MgSnN2 in P3m1; LAK (remark: doubtful: the gap is so narrow that the bands may be inverted); harmonic mean of the directional hole effective masses 0.318 m_0
ScTaO4 in P21/c; optB88-vdW; harmonic mean of the directional hole effective masses 1.948 m_0
Ba2TiSnO6 in P4/mmm; DFT (PBEsol) (remark: doubtful); harmonic mean of the directional hole effective masses 1.149 m_0
yttrium orthoaluminate in P3m1, trigonal; PBE+D3(BJ); harmonic mean of the directional hole effective masses 1.317 m_0; Voigt–Reuss–Hill shear modulus 40.06 GPa; Young's modulus E in the Hill approximation 105.4 GPa; elastic modulus C<sub>11</sub> 262.5 GPa; elastic modulus C<sub>12</sub> 121.6 GPa
AlGaInAs<sub>3</sub> in P3m1, trigonal; DFT (PBE) (remark: doubtful: the gap is so narrow that the bands may be inverted); harmonic mean of the directional hole effective masses 0.068 m_0
zirconium titanate in Cmmm, orthorhombic, biaxially strained by +0.5% in the (001) plane; DFT (PBEsol); harmonic mean of the directional hole effective masses 2.069 m_0; energy difference ΔE with respect to the unstrained lattice 0.507 meV/atom; average in-plane normal stress (+ tensile, − compressive) 1.752 GPa
tin carbide in P6<sub>3</sub>mc, hexagonal, +3% [1-100] uniaxial strain, lateral dimensions fixed; WC; harmonic mean of the directional hole effective masses 0.164 m_0; energy difference ΔE with respect to the unstrained lattice 10.91 meV/atom; σ (uniaxial, tension positive) 6.962 GPa
NaInS2 in Pna21; DFT (PBEsol); harmonic mean of the directional hole effective masses 0.733 m_0; Voigt–Reuss–Hill shear modulus 9.66 GPa; Young's modulus E in the Hill approximation 26.36 GPa; VRH Poisson's ratio 0.365; longitudinal sound velocity v<sub>l</sub> (polycrystalline) 3.799 km s⁻¹
Sn<sub>2</sub>CdMgP<sub>4</sub> in I-4, tetragonal; DFT (PBEsol); harmonic mean of the directional hole effective masses 0.189 m_0
AgRb<sub>4</sub>Cl<sub>5</sub> in Immm, orthorhombic; DFT (PBE) (remark: doubtful); harmonic mean of the directional hole effective masses 3.394 m_0
SnSSe in Cc, +0.8% uniaxial strain along [010]; DFT (LDA) (remark: doubtful); harmonic mean of the directional hole effective masses 0.507 m_0
AlGa<sub>3</sub>In<sub>2</sub>P<sub>6</sub> in P3m1, trigonal; DFT (PBEsol); harmonic mean of the directional hole effective masses 0.289 m_0; Voigt–Reuss–Hill shear modulus 41.78 GPa; Young's modulus E in the Hill approximation 106.2 GPa; elastic modulus C<sub>11</sub> 136.0 GPa; elastic modulus C<sub>12</sub> 51.11 GPa
In<sub>2</sub>Sc<sub>3</sub>N<sub>5</sub> in R-3m, rhombohedral, uniaxially strained by -3.6% along [0001]; DFT (PBEsol); harmonic mean of the directional hole effective masses 0.590 m_0; energy difference ΔE with respect to the unstrained lattice 16.05 meV/atom; σ (uniaxial, tension positive) -11.78 GPa
GaInCu<sub>2</sub>O<sub>4</sub> in P-3m1, trigonal; PW91 (remark: doubtful); harmonic mean of the directional hole effective masses 3.105 m_0
zinc oxide in F-43m, cubic, +3% biaxial strain in (111), no Poisson relaxation; DFT (LDA); harmonic mean of the directional hole effective masses 0.336 m_0; energy difference ΔE with respect to the unstrained lattice 22.10 meV/atom; average in-plane normal stress (+ tensile, − compressive) 9.658 GPa; vs experiment: unstrained ZnO (wurtzite, P63mc): hole mass 0.59 m_e (single value)
SbFeO<sub>3</sub> in R3c, rhombohedral; DFT (PBEsol) (remark: doubtful); harmonic mean of the directional hole effective masses 4.251 m_0
TiHfPbCaO<sub>6</sub> in Pm, monoclinic, 12 GPa; DFT (r2SCAN) (remark: doubtful: the cells may differ in a second way, such as a distortion that only some of them made, so their differences needn't come from the stated change); harmonic mean of the directional hole effective masses 0.842 m_0
Cs<sub>2</sub>FBr in P4/mmm, tetragonal; DFT (LDA) (remark: doubtful); harmonic mean of the directional hole effective masses 2.066 m_0
beta-NaFeO2-type magnesium silicon nitride; DFT (PBE); harmonic mean of the directional hole effective masses 1.395 m_0
YIn2N3 in P-3m1; r2SCAN+rVV10 (remark: doubtful); harmonic mean of the directional hole effective masses 0.662 m_0
MoWS<sub>3</sub>Se, two-dimensional structure, uniaxially strained in-plane by +1.6%, normal to a shortest lattice vector, remaining dimensions unchanged; DFT (r2SCAN); harmonic mean of the directional hole effective masses 2.217 m_0; energy difference ΔE with respect to the unstrained lattice 3.060 meV/atom; in-plane uniaxial stress (+ tensile, − compressive) 2.126 N/m
silica in Ima2, orthorhombic, biaxially strained by -0.8% in the (001) plane; DFT (PBE) (remark: doubtful); harmonic mean of the directional hole effective masses 3.701 m_0
LaYAl2O6 in I-42m, at 1.5 GPa; SCAN (remark: doubtful); harmonic mean of the directional hole effective masses 1.129 m_0
BAlN<sub>2</sub> in P-6m2, hexagonal; DFT (PBE) (remark: doubtful); harmonic mean of the directional hole effective masses 1.239 m_0